First-principles data

Ga–N bond cleavage in Ga(OH)2(H2O)-NHGa(OH)2(H2O) (GaN cluster model) by HF2⁻ and NH4⁺ in aqueous solution (3 more waters included explicitly, 1 mol dm⁻³ etchant with its components already associated, metal first takes up the new ligand) was studied in ωB97M-V/C-PCM//B3LYP-D4 (remark: this method missed its lab check; the change with temperature is unreliable; the metal has fewer neighbors than in many solids, so may react far more easily than its film; the metal may hold too few waters; ωB97M-V's barriers on metals are below measured ones; forms with a further bridge, which can be much lower, were left out), where its per-bond log10 TST rate (rate in s⁻¹) for 1 M preassociated etchant at T = 80 °C equals 4.5. Within DLPNO-CCSD(T)/CBS//B3LYP-D4 plus ωB97M-V/SMD solvation, the breaking of the Ga-As bond in a cluster model of GaAs, Ga(OH)2(H2O)-AsH2, on reaction with HF in the aqueous phase (plus 3 explicit H2O, etchant conc. 1 M, route beginning with attachment of the incoming group to the metal) (remark: this method missed its lab check; the change with temperature is unreliable; the metal has fewer neighbors than in many solids, so may react far more easily than its film; the metal may hold too few waters; ωB97M-V's barriers on metals are below measured ones) is found to have a log10(k_Eyring/s⁻¹) per bond at 80 °C with 1 mol/L etchant of -0.1. Within r2SCAN-D4/SMD//B3LYP-D4, the aqueous cleavage of the Si-O bond of Si((CH2)3NH2)(OH)2-OSiH3 (a cluster model of a low-k film or a silane's monolayer) by HF2⁻ (3 additional explicit water molecules, 1 M etchant, associative mechanism) (remark: this method missed its lab check; the change with temperature is unreliable) is found to have a log10(k_Eyring/s⁻¹) per bond at 80 °C with 1 mol/L etchant of 4.9. Within PBE0-D3(BJ)/SMD//B3LYP-D4, the aqueous cleavage of the Si-O bond of Si(CH3)3-OH (a cluster model of a low-k organosilicate) by HF2⁻ (3 further explicit waters, etchant at 1 mol/L, direct path with no adduct) (remark: this method missed its lab check; the change with temperature is unreliable) is found to have a log10(k_Eyring/s⁻¹) per bond at 80 °C with 1 mol/L etchant of -1.1. the aqueous cleavage of the Si-O bond of Si(C2H5)(OH)2-OSiH3 (a cluster model of a low-k film or a silane's monolayer) by water (helped by H3PO4) (3 additional explicit water molecules, 1 M etchant, associative mechanism) was studied in PBE0-D3(BJ)/SMD//B3LYP-D4 (remark: this method missed its lab check; the change with temperature is unreliable), where its log10(k_Eyring/s⁻¹) per bond at 80 °C with 1 mol/L etchant equals -3.1 and its log10(k_Eyring/s⁻¹) per bond at 160 °C with 1 mol/L etchant equals -2.4. the aqueous-phase hydrolysis of the Si-O linkage by water in the Si(OSiH3)2(OCH3)-OSiH3 cluster representing SiO2 (pure water, 3 explicit water molecules added, via the associative pathway) was studied in PBE0-D3(BJ)/SMD//B3LYP-D4 (remark: this method missed its lab check; the change with temperature is unreliable), where its decadic logarithm of the Eyring–Polanyi rate per bond in s⁻¹ at 80 °C in neat water equals -1.1 and its decadic logarithm of the Eyring–Polanyi rate per bond in s⁻¹ at 160 °C in neat water equals -0.4. Within PBE0-D3(BJ)/SMD//B3LYP-D4, aqueous-phase Si–F bond scission by water, assisted by NH3, in a Si(OSiH3)3–F cluster representing fluorinated SiO2 (3 additional explicit water molecules, 1 M etchant, associative mechanism) (remark: this method missed its lab check; the change with temperature is unreliable) is found to have a log10(k_Eyring/s⁻¹) per bond at 80 °C with 1 mol/L etchant of 3.4. Within LC-ωPBE-D3(BJ)/SMD//B3LYP-D4, aqueous-phase rupture of the Ge–N linkage in Ge(OH)3-NH2, a molecular model of surface-oxidised germanium nitride, by HF together with H3O⁺ (extra explicit H2O: 3, etchant: 1 mol/L, preassociated, mechanism: associative) (remark: this method missed its lab check; the change with temperature is unreliable) is found to have a per-bond log10 TST rate (rate in s⁻¹) for 1 M preassociated etchant at T = 80 °C of 4.3. F⁻-induced Si–O scission of Si(NH2)2(OH)-OSiH3 (SiON cluster model) in water (3 additional explicit water molecules, 1 M etchant, associative mechanism) was studied in LC-ωPBE-D3(BJ)/SMD//B3LYP-D4 (remark: this method missed its lab check; the change with temperature is unreliable), where its log10(k_Eyring/s⁻¹) per bond at 80 °C with 1 mol/L etchant equals -0.3. the Si-O bond-breaking step in wet etching of borosilicate glass (cluster model SiF3-OB(OH)3⁻) by aqueous OH⁻ (3 additional explicit water molecules, 1 M etchant, associative mechanism) was studied in ωB97M-V/C-PCM//B3LYP-D4 (remark: this method missed its lab check; the change with temperature is unreliable; continuum solvation is poor at so high a charge), where its log10(k_Eyring/s⁻¹) per bond at 80 °C with 1 mol/L etchant equals 3.6. Within ωB97M-V/C-PCM//B3LYP-D4, the breaking of the Ge-O bond in a cluster model of GeO2, Ge(OH)3-OGe(OH)3, on reaction with HCl in the aqueous phase (extra explicit H2O: 3, etchant: 1 mol/L, preassociated, mechanism: associative) (remark: this method missed its lab check; the change with temperature is unreliable) is found to have a per-bond log10 TST rate (rate in s⁻¹) for 1 M preassociated etchant at T = 80 °C of 8.2. Within PBE0-D3(BJ)/SMD//B3LYP-D4, the aqueous cleavage of the Si-N bond of Si(OSiH3)2(OH)-NHSiH3 (a cluster model of silicon oxynitride) by HF (3 further explicit waters, etchant at 1 mol/L, associative path) (remark: this method missed its lab check; the change with temperature is unreliable; ωB97M-V's Si-N barriers are far below those from measured etch rates) is found to have a log10(k_Eyring/s⁻¹) per bond at 80 °C with 1 mol/L etchant of 2.8. the aqueous cleavage of the Si-N bond of Si(NH2)3-NH2 (a cluster model of silicon nitride) by water (helped by NH4⁺) (3 additional explicit water molecules, 1 M etchant, associative mechanism) was studied in ωB97M-V/C-PCM//B3LYP-D4 (remark: this method missed its lab check; the change with temperature is unreliable; ωB97M-V's Si-N barriers are far below those from measured etch rates), where its log10(k_Eyring/s⁻¹) per bond at 80 °C with 1 mol/L etchant equals 3.8. Within PBE0-D3(BJ)/SMD//B3LYP-D4, aqueous Si-O scission with F⁻ as the etching species (Si(OSiH3)2(OH)-OH cluster for SiO2) (3 additional explicit water molecules, 1 M etchant, associative mechanism) (remark: this method missed its lab check; the change with temperature is unreliable) is found to have a log10(k_Eyring/s⁻¹) per bond at 80 °C with 1 mol/L etchant of -2.1. the aqueous cleavage of the Si-O bond of SiF2-O in the ring SiF2O(SiH2O)3 (a cluster model of SiO2) by OH⁻ (3 additional explicit water molecules, 1 M etchant, associative mechanism) was studied in r2SCAN-D4/SMD//B3LYP-D4 (remark: this method missed its lab check; the change with temperature is unreliable), where its log10(k_Eyring/s⁻¹) per bond at 80 °C with 1 mol/L etchant equals 4.6. the aqueous-phase reaction of H3PO4 with SiH3–NHSiH3 (hydrogen-rich nitride or polysilazane cluster model) that breaks the Si–N bond (adduct-free direct pathway, 1 M etchant, 3 added explicit waters) was studied in ωB97M-V/C-PCM//B3LYP-D4 (remark: this method missed its lab check; the change with temperature is unreliable; ωB97M-V's Si-N barriers are far below those from measured etch rates), where its log10(k_Eyring/s⁻¹) per bond at 80 °C with 1 mol/L etchant equals 3.0 and its log10(k_Eyring/s⁻¹) per bond at 160 °C with 1 mol/L etchant equals 3.0. the aqueous cleavage of the Ge-Si bond of Ge(SiH3)(OH)2-SiH3 (a cluster model of SiGe) by water (helped by HF) (3 further explicit waters, etchant at 1 mol/L, direct path with no adduct) was studied in LC-ωPBE-D3(BJ)/SMD//B3LYP-D4 (remark: this method missed its lab check; the change with temperature is unreliable; ωB97M-V's barriers for Ge and SiGe are far above those from measured etch rates), where its log10(k_Eyring/s⁻¹) per bond at 80 °C with 1 mol/L etchant equals -14.3. the aqueous cleavage of the Zr-N bond of ZrF3-NHZr(OH)3 (a cluster model of the oxidised surface of a nitride of Zr) by HF2⁻ (3 further explicit waters, etchant at 1 mol/L, a path on which the metal first binds the new group) was studied in ωB97M-V/C-PCM//B3LYP-D4 (remark: this method missed its lab check; the change with temperature is unreliable; another path, with a much lower barrier, may be taken instead; the metal has fewer neighbors than in many solids, so may react far more easily than its film; the metal may hold too few waters; ωB97M-V's barriers on metals are below measured ones; forms with a further bridge, which can be much lower, were left out), where its log10(k_Eyring/s⁻¹) per bond at 80 °C with 1 mol/L etchant equals -1.2. the aqueous cleavage of the Si-N bond of Si(SiH3)(NH2)2-NHSiH3 (a cluster model of silicon-rich nitride) by HF with H3O⁺ (extra explicit H2O: 3, etchant: 1 mol/L, preassociated, mechanism: associative) was studied in LC-ωPBE-D3(BJ)/SMD//B3LYP-D4 (remark: this method missed its lab check; the change with temperature is unreliable; probably overstates the barrier, as another protonated group would leave first; ωB97M-V's Si-N barriers are far below those from measured etch rates), where its per-bond log10 TST rate (rate in s⁻¹) for 1 M preassociated etchant at T = 80 °C equals 8.1. Within ωB97M-V/C-PCM//B3LYP-D4, the aqueous cleavage of the Si-N bond of Si(OH)2-NH in the ring Si(OH)2NH(SiH2NH)3 (a cluster model of silicon nitride) by HF (3 further explicit waters, etchant at 1 mol/L, associative path) (remark: this method missed its lab check; the change with temperature is unreliable; ωB97M-V's Si-N barriers are far below those from measured etch rates) is found to have a log10(k_Eyring/s⁻¹) per bond at 80 °C with 1 mol/L etchant of 3.7. the aqueous oxidation of the Si-Si bond of Si(OH)3-SiH3 (a cluster model of silicon) by HOCl (3 further explicit waters, etchant at 1 mol/L, one-step oxidation) was studied in LC-ωPBE-D3(BJ)/SMD//B3LYP-D4 (remark: this method missed its lab check; the change with temperature is unreliable), where its log10(k_Eyring/s⁻¹) per bond at 80 °C with 1 mol/L etchant equals -0.4. the Si-O bond-breaking reaction of water with the borosilicate glass model Si(OH)3-OB(OH)2 in aqueous solution (aided by H3PO4) (3 additional explicit water molecules, 1 M etchant, associative mechanism) was studied in ωB97M-V/C-PCM//B3LYP-D4 (remark: this method missed its lab check; the change with temperature is unreliable), where its log10(k_Eyring/s⁻¹) per bond at 80 °C with 1 mol/L etchant equals 0.1 and its log10(k_Eyring/s⁻¹) per bond at 160 °C with 1 mol/L etchant equals 0.2. aqueous Ge-Ge bond oxidation with H2O2 as the oxidant in the Ge(SiH3)2(OH)-GeH3 cluster used to model SiGe (etchant conc. 1 M, single-step oxidation, 3 added explicit H₂O) was studied in PBE0-D3(BJ)/SMD//B3LYP-D4 (remark: this method missed its lab check; the change with temperature is unreliable; B3LYP-D4 and ωB97M-V disagree, so the saddle may be misplaced; ωB97M-V's barriers for Ge and SiGe are far above those from measured etch rates), where its log10(k_Eyring/s⁻¹) per bond at 80 °C with 1 mol/L etchant equals -9.0. Within PBE0-D3(BJ)/SMD//B3LYP-D4, the reaction of SiF3-H with F⁻ in water that breaks the Si–H bond (3 additional explicit water molecules, 1 M etchant, associative mechanism) (remark: this method missed its lab check; the change with temperature is unreliable) is found to have a log10(k_Eyring/s⁻¹) per bond at 80 °C with 1 mol/L etchant of 2.6.